DFT results

Within PBE+D3(BJ), Sn2S2SeTe (P3m1) is found to have a lattice constant a of 3.805 Å and a cell parameter along the c axis of 11.96 Å.
Experimentally, RhAl (Pm-3m) has a = 2.99 Å (CsCl type) and a density of 8.1 g/cm³ (X-ray). B2 RhAl (Pm-3m) was studied in GGA-PBE, where its lattice constant a equals 3.009 Å, its D_calc equals 7.914 g/cc, its mean nearest-neighbour distance equals 2.606 Å and its shortest nearest-neighbor distance equals 2.606 Å.
Within rev-vdW-DF2, antimony substituting for tellurium (site 4 of 5) in W2Mo2Se3Te5 (P3m1) (1 in every 15 substituted) is found to have a lattice constant a of 3.436 Å, a cell parameter along the c axis of 27.46 Å, a ⟨d⟩ from the doped site to its 3 NNs of 2.793 Å and a relative change in volume per atom of -0.313 %.
Within GGA-PBEsol, selenium substituting for phosphorus (next to 3 Mn and 6 Ni) in MnNiP (P-62m) (with 16.7% selenium) is found to have a lattice constant a of 5.827 Å, a cell parameter along the c axis of 3.439 Å, a ⟨d⟩ from the doped site to its 9 NNs of 2.353 Å and a relative change in volume per atom of 2.625 %.
Experimentally, Ta4Co2N (Fd-3m) has a = 11.53 Å (eta (filled Ti2Ni type)). Within GGA-PBE, Ta4Co2N (Fd-3m) is found to have a lattice constant a of 11.60 Å.
Within GGA-PBE, arsenic substituting for selenium in MgZn2S2Se (P3m1) (ε_biaxial = +1.5%, strain plane (0001) in the ordered-cell basis, doping level 1/4) is found to have a lattice constant a of 4.040 Å, a cell parameter along the c axis of 9.705 Å, a ⟨d⟩ from the doped site to its 4 NNs of 2.462 Å and a relative change in volume per atom of 0.620 %.
Within GGA-PBE, a substitutional tin dopant in diamond-cubic germanium (Fd-3m) (1 in every 32 substituted) is found to have a lattice constant a of 5.784 Å, a ⟨d⟩ from the doped site to its 4 NNs of 2.633 Å and a relative change in volume per atom of 1.301 %.
Within rev-vdW-DF2, Sb substituting for Mo in 2H-MoS2 (P63/mmc) (25% Sb) is found to have a lattice constant a of 3.245 Å, a cell parameter along the c axis of 12.46 Å, a ⟨d⟩ from the doped site to its 6 NNs of 2.615 Å and a relative change in volume per atom of 6.180 %.
Within GGA-PBE, Zr substituting for In in YInN2 (P4/mmm) (1 in 8) is found to have a lattice constant a of 3.417 Å, a cell parameter along the c axis of 4.829 Å, a ⟨d⟩ from the doped site to its 6 NNs of 2.280 Å and a relative change in volume per atom of 0.388 %.
Within r²SCAN, Sc3BSn (R-3m) is found to have a lattice constant a of 6.580 Å, a cell parameter along the c axis of 8.062 Å, a D_calc of 4.357 g/cc, a mean nearest-neighbour distance of 2.519 Å and an average nearest-neighbor distance around Sn (CN = 12) of 3.290 Å.
Oxygen substituting for nitrogen in tetrairon mononitride (Pm-3m) (with 25% oxygen) was studied in GGA-PBEsol (remark: doubtful), where its lattice constant a equals 3.743 Å and its relative change in volume per atom equals 3.558 %.
MoP (P3m1) was studied in LDA, where its lattice constant a equals 3.191 Å and its cell parameter along the c axis equals 3.157 Å.
Within r²SCAN, ditantalum pentoxide (Cmmm) is found to have a lattice constant a of 3.845 Å, a unit-cell parameter b of 13.06 Å and a cell parameter along the c axis of 3.865 Å.
Within GGA-PBEsol, silicon substituting for gallium in InGa2As2Sb (Imm2) (ε_biaxial = -1%, strain plane (001) in the ordered-cell basis, Si doping level 25%) is found to have a lattice constant a of 4.149 Å, a unit-cell parameter b of 12.54 Å, a cell parameter along the c axis of 5.986 Å, a ⟨d⟩ from the doped site to its 4 NNs of 2.457 Å and a relative change in volume per atom of -0.240 %.
In experiments on CoTi (Pm-3m), a = 2.99 Å (A2, probably ordered as B2 type). CsCl-type CoTi was studied in GGA-PBE, where its lattice constant a equals 2.985 Å, its D_calc equals 6.670 g/cc, its mean nearest-neighbour distance equals 2.585 Å and its shortest nearest-neighbor distance equals 2.585 Å.
Within GGA-PBEsol, InAl2N3 (P3m1) is found to have a lattice constant a of 3.243 Å and a cell parameter along the c axis of 15.89 Å.